vacuum-separated ZrO₂ (001) slab containing 6 cation planes and constructed from the tetragonal structure (space group P42/nmc), orientation given for a 3.6 × 3.6 × 5.2 Å bulk cell, each surface carrying 2 adsorbed HCl per 26 Å²; r²SCAN+rVV10 (remark: not checked against measurements; the bare film is only metastable); total-energy change on adsorption per HCl added to the pristine slab (negative if stabilizing) -1.482 eV
pristine Mo(110) slab, band of the rock of CH3 bonded to N (the highest in wavenumber of 4 such; one mode per cell) at the reacting site before the step NMe2* → MeN=CH2* + H* (earlier: NMe2 is adsorbed alone), 1.1 nm² supercell; rev-vdW-DF2 (remark: not checked against measurements); infrared band strength per cell for out-of-plane polarisation 5.9 km/mol
reaction Ru(chd)(CO)3* → Ru(chd)(CO)2* + CO* on Al/Ru-terminated RuAl(110), chd: 1,3-cyclohexadiene; r²SCAN+rVV10//rev-vdW-DF2 (remark: the same calculation in rev-vdW-DF2 missed its lab check; the barrier may be too low, as DFT didn't follow the whole path; the slab's lower magnetic state isn't used); forward activation barrier from the adsorbed reactant 0.24 eV; transition-state energy referenced to the vapor-phase reactant -4.12 eV
pristine (0001) facet of Ti, ordered monolayer of the amine C10H6F17N (R-NH2 → RNH2*, R = 1H,1H,2H,2H-perfluorodecyl), 2.25 molecules per square nanometre, with 1 in the computational cell; optB88-vdW on rev-vdW-DF2 geometries (remark: not checked against measurements; r2SCAN+rVV10's magnetism here may be an artefact; noisy by about 0.05 eV); substrate workfunction (WF) before SAM deposition 4.58 eV
c-silicon, substitutional gallium next to substitutional gold (Ga_Si–Au_Si), charge +1, spin 1/2, about Cs symmetry, nucleus: Ga with 3 Si at 2.39 to 2.40 Å and 1 Au at 2.64 Å, part of the defect, 4.08 Å from the atom with the most spin; r²SCAN on HSE06 geometries (remark: the isotropic part lacks core polarization; in a test radical the isotropic part was over 25% off the all-electron value); Fermi contact term for ⁶⁹Ga -24.2 MHz; b(⁶⁹Ga) (axial hf term, A∥ = a + 2b) 5.76 MHz
Zn substituting for Cu at the Σ5 (310)[001] symmetric tilt grain boundary in θ-CuAl2, 1.1 solute atoms per nm²; DFT (PBEsol) (remark: not checked against measurements; may include another fault beside the boundary; the solute's site lies off the boundary plane); segregation energy relative to the equivalent site in bulk CuAl₂ (negative if bound), most stable site 0.00 eV
a-Si₃N₄ with 4.3 NH₂/nm² and 4.3 NH/nm², etch step (*N)3Si(NH2) + HCl(g) → (*N)3SiCl + NH3(g) (HCl replacing NH2), reaction site: Si, initial bonds to N: 1.72, 1.75, 1.77 and 1.77 Å, bond broken: 1.72 Å, cell area: 1.16 nm²; transition-state theory on rev-vdW-DF2//r²SCAN+rVV10 (remark: r2SCAN+rVV10 missed its lab check on barriers; a higher saddle may lie on the way; its edge-sharing tetrahedra may be unusually reactive; one patch of a glass that a learned potential made; one site of one small amorphous model; the saddle covers only a later part of the step; the surface is metastable, as it has a lower form); log10 of the elementary-step rate per free surface site in s⁻¹ from the gas at p = 1 Torr and T = 600 °C -0.4; log10 of the elementary-step rate constant in s⁻¹ from the adsorbed state at T = 25 °C -15.1; log10 of the elementary-step rate constant in s⁻¹ from the adsorbed state at T = 250 °C -2.9; log10 of the elementary-step rate constant in s⁻¹ from the adsorbed state at T = 600 °C 3.7
a Si vacancy near the interface of SiO2 on Si0.75Ge0.25(110) strained to Si, 8.7 Å into the Si0.75Ge0.25 from interface 1, at a site bonded to 3 Ge + 1 Si, Fermi level at the VBM of Si0.75Ge0.25, against Si; r2SCAN meta-GGA (remark: one site in one model; not checked against measurements); formation energy (q = +2) 3.91 eV; formation energy (q = 0) 3.19 eV; formation energy (q = -1) 3.53 eV; formation energy (q = -2) 4.16 eV; formation energy (q = -3) 5.12 eV